DFT results

With HSE, we obtain for Hg2SiGeTe2 [Pm] a computed bandgap energy of 0.00 eV.